Computed values

Formula & Case & Method & Remark & Reaction energy (negative = exothermic) [eV] \\
\hline
Si dangling bond with two Si and one O back bonds near the Si(001)/HfSiO$_4$ interface & 0.7 Å into the Si from interface 1, the upper (001) face of Si against HfSiO4, total charge 0, reaction: among the atoms of Si• + HCl, a step that breaks O-Hf and O-H and forms Si-H and Si-Cl & HISS & one path at one site in one model; the start was held apart, and is no minimum; not checked against measurements & -0.83 \\